Computed values

r²SCAN run on tetragonal Mg₂IrPd [P4/mmm, #123] finished: colour CIELAB (L*) = 84, colour CIELAB (a*) = -1, colour CIELAB (b*) = 4, colour CIELAB (C*) = 4
r²SCAN run on tetragonal ScNi₂P₂ [P4/nmm, #129] finished: colour CIELAB (L*) = 80, colour CIELAB (a*) = -3, colour CIELAB (b*) = 2, colour CIELAB (C*) = 4
r²SCAN run on tetragonal Y₃Au₂Zn [P4/mmm, #123] finished: colour CIELAB (L*) = 73, colour CIELAB (a*) = -1, colour CIELAB (b*) = 7, colour CIELAB (C*) = 7
r2SCAN+rVV10 run on monoclinic LiAgBr₃ [Cc, #9] finished: colour CIELAB (L*) = 48, colour CIELAB (a*) = 3, colour CIELAB (b*) = 19, colour CIELAB (C*) = 19
r²SCAN run on CaCu4Zn [F-43m] finished: colour CIELAB (L*) = 83, colour CIELAB (a*) = -1, colour CIELAB (b*) = 6, colour CIELAB (C*) = 6
r2SCAN+rVV10 run on monoclinic Co₃PdSe₈ [C2/m, #12] finished: colour CIELAB (L*) = 77, colour CIELAB (a*) = 0.00, colour CIELAB (b*) = -1, colour CIELAB (C*) = 1
r²SCAN run on hexagonal ScHf₃Ti₂ [P-62m, #189] finished: colour CIELAB (L*) = 80, colour CIELAB (a*) = -1, colour CIELAB (b*) = -1, colour CIELAB (C*) = 1
r²SCAN run on hexagonal ThGa₂ [P6/mmm, #191] finished: colour CIELAB (L*) = 78, colour CIELAB (a*) = 3, colour CIELAB (b*) = 3, colour CIELAB (C*) = 4
r²SCAN run on rhombohedral PdAu₆Zn₈ [R-3, #148] finished: colour CIELAB (L*) = 89, colour CIELAB (a*) = 1, colour CIELAB (b*) = 7, colour CIELAB (C*) = 7
r²SCAN run on rhombohedral YMg₂Au₄Zn [R-3m, #166] finished: colour CIELAB (L*) = 83, colour CIELAB (a*) = 4, colour CIELAB (b*) = -3, colour CIELAB (C*) = 5
r²SCAN run on tetragonal Zn₂InGa₂ [P4/mbm, #127] finished: colour CIELAB (L*) = 97, colour CIELAB (a*) = 0.00, colour CIELAB (b*) = 0.00, colour CIELAB (C*) = 0.00
r²SCAN run on U [Cmcm] finished: colour CIELAB (L*) = 86, colour CIELAB (a*) = -1, colour CIELAB (b*) = 1, colour CIELAB (C*) = 1
r²SCAN run on Zr3CuAl3Ge2 [P-62m] finished: colour CIELAB (L*) = 79, colour CIELAB (a*) = -4, colour CIELAB (b*) = 3, colour CIELAB (C*) = 5
r2SCAN+rVV10 run on Y2TeSe [P63/mmc] finished: colour CIELAB (L*) = 75, colour CIELAB (a*) = -2, colour CIELAB (b*) = 21, colour CIELAB (C*) = 21
r²SCAN run on SrAu9Bi2 [R-3m] finished: colour CIELAB (L*) = 79, colour CIELAB (a*) = -1, colour CIELAB (b*) = 3, colour CIELAB (C*) = 3
r²SCAN run on ScHfPd2 [Fm-3m] finished: colour CIELAB (L*) = 74, colour CIELAB (a*) = 1, colour CIELAB (b*) = 35, colour CIELAB (C*) = 35
r2SCAN+rVV10 run on Sn2Bi2Po5 [P-3m1] finished: colour CIELAB (L*) = 92, colour CIELAB (a*) = -1, colour CIELAB (b*) = -1, colour CIELAB (C*) = 2
r²SCAN run on tetragonal Ta₂RhAu [P4mm, #99] finished: colour CIELAB (L*) = 78, colour CIELAB (a*) = -1, colour CIELAB (b*) = -2, colour CIELAB (C*) = 2
r²SCAN run on orthorhombic RhPt₃Ge₂ [Pmc2₁, #26] finished: colour CIELAB (L*) = 77, colour CIELAB (a*) = 3, colour CIELAB (b*) = 3, colour CIELAB (C*) = 4
r²SCAN run on hexagonal Zr₃C₂S [P6₃/mmc, #194] finished: colour CIELAB (L*) = 72, colour CIELAB (a*) = 3, colour CIELAB (b*) = 12, colour CIELAB (C*) = 12
r²SCAN run on monoclinic Ca₂Ir₂Zn₃Al [Cm, #8] finished: colour CIELAB (L*) = 81, colour CIELAB (a*) = -1, colour CIELAB (b*) = 1, colour CIELAB (C*) = 2
r²SCAN run on rhombohedral Ca₂Ni₂Zn₁₅ [R-3m, #166] finished: colour CIELAB (L*) = 85, colour CIELAB (a*) = 1, colour CIELAB (b*) = 1, colour CIELAB (C*) = 1
r²SCAN run on orthorhombic LaCu₅Si₃ [Cmcm, #63] finished: colour CIELAB (L*) = 79, colour CIELAB (a*) = -2, colour CIELAB (b*) = 5, colour CIELAB (C*) = 5
r²SCAN run on CoRh2Ir [I-4m2] finished: colour CIELAB (L*) = 90, colour CIELAB (a*) = -1, colour CIELAB (b*) = 1, colour CIELAB (C*) = 2
r²SCAN run on orthorhombic PbPdO₂ [Imma, #74] finished: colour CIELAB (L*) = 65, colour CIELAB (a*) = -1, colour CIELAB (b*) = -2, colour CIELAB (C*) = 2
r2SCAN+rVV10 run on orthorhombic Sn₂SbTe₄ [Cmmm, #65] finished: colour CIELAB (L*) = 82, colour CIELAB (a*) = 1, colour CIELAB (b*) = -4, colour CIELAB (C*) = 4
r²SCAN run on cubic NiAlAs [F-43m, #216] finished: colour CIELAB (L*) = 73, colour CIELAB (a*) = 3, colour CIELAB (b*) = -6, colour CIELAB (C*) = 6
r2SCAN+rVV10 run on Sn5PSe4 [I4/mmm] finished: colour CIELAB (L*) = 85, colour CIELAB (a*) = -2, colour CIELAB (b*) = -2, colour CIELAB (C*) = 3
r²SCAN run on tetragonal Pd₆AlTe [P4/mmm, #123] finished: colour CIELAB (L*) = 83, colour CIELAB (a*) = 1, colour CIELAB (b*) = 1, colour CIELAB (C*) = 1
r²SCAN run on orthorhombic CaCoGe₂ [Cmcm, #63] finished: colour CIELAB (L*) = 69, colour CIELAB (a*) = 7, colour CIELAB (b*) = 5, colour CIELAB (C*) = 9
r²SCAN run on hexagonal La₂PtIn₃ [P6₃/mmc, #194] finished: colour CIELAB (L*) = 81, colour CIELAB (a*) = -1, colour CIELAB (b*) = 4, colour CIELAB (C*) = 4
r²SCAN run on ScNi [Pnma] finished: colour CIELAB (L*) = 79, colour CIELAB (a*) = 2, colour CIELAB (b*) = 6, colour CIELAB (C*) = 6